Computed values

Compound & Case & Functional & Remark & Result \\
\hline
gaseous Te(OH)(OMe) & name: hydroxo(methoxo)tellurium & B2GP-PLYP-D3(BJ)//ωB97X-D3(BJ) & not checked against measurements & vertical ionization energy 8.34 eV; adiabatic ionization energy 8.05 eV; adiabatic electron affinity 1.09 eV; anion vertical detachment energy 2.59 eV \\
gaseous WOF & name: fluorooxotungsten & CCSD(T)//ωB97X-D3(BJ) & not checked against measurements & vertical ionization energy 9.44 eV; adiabatic ionization energy 8.80 eV; vertical electron affinity 1.76 eV \\
gaseous SiCl(NMe2)2 & name: chlorobis(dimethylamido)silicon & ωB97M-V//ωB97X-D3(BJ) & not checked against measurements & vertical ionization energy 7.11 eV; adiabatic ionization energy 5.67 eV; vertical electron affinity 0.74 eV; adiabatic electron affinity 1.74 eV; anion vertical detachment energy 2.42 eV \\
gaseous IrCp(CO)(NMe3) & name: carbonyl(cyclopentadienyl)(trimethylamine)iridium & ωB97M-V//ωB97X-D3(BJ) & not checked against measurements & vertical ionization energy 6.09 eV; adiabatic ionization energy 5.87 eV; adiabatic electron affinity (the anion is in loosely held pieces) 0.10 eV; anion vertical detachment energy (the anion is in loosely held pieces) 1.84 eV \\